Calculated properties

Calculations on MoBiN3 in Cmcm, No. 63 with PET-OMat-S (machine-learned potential) yield an atomic volume of 14.7 A^3/atom.